DFT results

trigonal C2RhSr2 (space group P-3m1) | r2SCAN, quasi-harmonic to first order | mean linear thermal expansion at 300 K by r2SCAN: 10.83 10⁻⁶/K | mean linear thermal expansion from 300 to 1000 K by r2SCAN: 11.7 10⁻⁶/K | mean Grüneisen parameter at 300 K by r2SCAN: 1.16 | thermal pressure coefficient at 300 K by r2SCAN: 1.92 MPa/K
tetragonal Nb4Pd5 (space group I4/mmm), temperature: 1600 | PET-MAD, by classical dynamics | mean linear thermal expansion from 300 K to 1600 K in dynamics under a universal potential: 12.5 10⁻⁶/K
monoclinic GeO5Sc2 (space group C2/c), gap: G0W0, wavelength: 193, period: 100, width: 30, height: 150 | Meep, on r2SCAN+rVV10 with the gap of G0W0@r2SCAN | wire-grid extinction ratio at 193 nm: 0.0 dB | wire-grid transmittance at 193 nm: 96 %
orthorhombic CNb3 (space group Pmmn) | DFT-r2SCAN | volume: 15.3 Å³ per atom
L12 GeNi3 | DFT-r2SCAN | resistivity at 300 K of a square wire 8 nm wide in r2SCAN, with any correction for spin-orbit coupling: 67.1 μΩ cm | Drude lifetime of the electrons at 300 K in r2SCAN, with any correction for spin-orbit coupling: 35.6 fs | phonon-limited resistivity at 77 K by Ziman's formula: 5.54 μΩ cm | plasma energy in r2SCAN, with any correction for spin-orbit coupling: 1.91 eV | rise of the phonon-limited resistivity with temperature at 300 K in r2SCAN, with any correction for spin-orbit coupling: 0.366 % per K | ratio of the highest to the lowest resistivity by direction in r2SCAN, with any correction for spin-orbit coupling: 1.00
Zr2AlC MAX phase (space group P63/mmc) | r2SCAN with the coupling to phonons | Sommerfeld coefficient γ in r2SCAN, with any correction for spin-orbit coupling: 3.78 mJ/(mol K²)
CaZnSn (space group P63mc) | DFT-r2SCAN | ratio of the second-greatest to the greatest of the three principal plasma energies: 1 | share of sunlight that a flat surface absorbs: 46 % | transmittance of daylight through a film 10 nm thick: 8 % | plasmonic quality −ε1/ε2 at 800 nm: 0.00 | reflectance at 800 nm: 51 % | contrast of the reflectance between polarisations at 800 nm: 3 points
orthorhombic BaCa2N4U (space group Fmm2) | DFT-HSE06 | calculated least direct gap: 2.47 eV
hexagonal CoK6Se4 (space group P63mc) | DFT-HSE06 | calculated least direct gap: 2.66 eV
rhombohedral AlB6O18ScSr6 (space group R-3) | DFT-HSE06 | volume: 11.8 Å³ per atom
monoclinic Fe2O5P (space group C2/c) | r2SCAN+U | shear modulus: 69 GPa | Young's modulus: 183 GPa
rhombohedral HgMgO2 (space group R-3m) | DFT-HSE06 | calculated least direct gap: 3.68 eV
tetragonal HgLi2Se4Si (space group I-42m) | DFT-HSE06 | calculated least direct gap: 2.31 eV | density: 4.83 g/cm³ | energy above competing phases: -7 meV/atom
tetragonal HfTe4 (space group P4/mcc) | DFT-HSE06 | free path beyond which half of the heat is carried at 300 K by the Boltzmann equation in HSE06: 48.8 nm | share of the heat-carrying phonons' scattering that is by four-phonon collisions at 300 K by the Boltzmann equation in HSE06: 2.8 %
hexagonal InN2Ti3(10-10) (space group P63/mmc) | DFT-r2SCAN | surface energy: 1.58 J/m²
TbCoSi3 (space group I4mm), (110) surface, no spin | DFT-r2SCAN | surface energy: 1.54 J/m²
orthorhombic O3SrZn2 (space group Immm) | DFT-r2SCAN | density: 5.99 g/cm³ | energy above competing phases: 33 meV/atom | cohesive energy: 4.27 eV/atom
tetragonal Be4KP3 (space group P4/mmm) | ensemble Monte Carlo (on r2SCAN's valleys corrected by HSE06) | drift velocity of electrons at 100 kV/cm: 1.11 10⁷ cm/s
orthorhombic CoGe2Pr (space group Cmcm) | DFT-r2SCAN (remark: 4f moments left out) | net moment: 0.00 μB per atom
orthorhombic AlGa2InO6(011) (space group Pna21) | DFT-r2SCAN | surface energy: 1.17 J/m²
Ge3Te4 (space group R-3m) | DFT-r2SCAN | bulk modulus: 29 GPa
orthorhombic BaCuS3Sc (space group Cmcm) | DFT-HSE06 (remark: with a line 90% as strong at 237 cm⁻¹) | strongest Raman line between 150 and 450 cm⁻¹ in HSE06: 261 cm⁻¹
orthorhombic tin disulfide (SnS2) (space group Fdd2) | DFT-HSE06 | calculated band gap: 3.17 eV [lab value: SnS2 (CdI2 type, P-3m1): band gap = 2.21 eV (indirect, optical absorption)]
chalcopyrite ZnGeSb2 (space group I-42d) | r2SCAN+rVV10 | lattice thermal conductivity along a at 300 K by the Boltzmann equation in r2SCAN: 16.99 W/(m K) | lattice thermal conductivity along b at 300 K by the Boltzmann equation in r2SCAN: 16.99 W/(m K) | lattice thermal conductivity along c at 300 K by the Boltzmann equation in r2SCAN: 16.29 W/(m K) | free path beyond which half of the heat is carried at 300 K by the Boltzmann equation in r2SCAN: 242.6 nm | mean lattice thermal conductivity with one isotope of each element at 300 K by the Boltzmann equation in r2SCAN: 17.18 W/(m K) | share of the heat-carrying phonons' scattering that is by four-phonon collisions at 300 K by the Boltzmann equation in r2SCAN: 14.2 %
cubic OsSbTa (space group F-43m) | DFT-HSE06 | calculated least direct gap: 2.35 eV
orthorhombic Co5MoTi6 (space group Immm), gap: HSE06, wavelength: 193, period: 100, width: 30, height: 150 | Meep, on r2SCAN | wire-grid extinction ratio at 193 nm: 12.1 dB | wire-grid transmittance at 193 nm: 30 %
tetragonal HgK2SnTe4 (space group I-42m) | r2SCAN+rVV10 | bulk modulus: 21 GPa
monoclinic barium dititanate (BaTi2O5) (space group C2) | HSE06, of the electrons alone, at long wavelengths | birefringence: 0.046 | refractive index: 2.115
tetragonal AlInS4Zn (space group I-4) | DFT-HSE06 | net moment: 0.00 μB per atom
orthorhombic Se4SnSrZn (space group Ama2) | r2SCAN+rVV10 | volume: 28.0 Å³ per atom
hexagonal Al3RuSi2Y3 (space group P-62m) | DFT-r2SCAN | volume: 19.4 Å³ per atom
tetragonal In4KNa8 (space group I4/mmm) | DFT-r2SCAN | resistivity at 300 K of a square wire 8 nm wide in r2SCAN, with any correction for spin-orbit coupling: 15.6 μΩ cm | Drude lifetime of the electrons at 300 K in r2SCAN, with any correction for spin-orbit coupling: 11.3 fs | phonon-limited resistivity at 77 K by Ziman's formula: 4.13 μΩ cm | plasma energy in r2SCAN, with any correction for spin-orbit coupling: 4.85 eV | rise of the phonon-limited resistivity with temperature at 300 K in r2SCAN, with any correction for spin-orbit coupling: 0.340 % per K | ratio of the highest to the lowest resistivity by direction in r2SCAN, with any correction for spin-orbit coupling: 4.53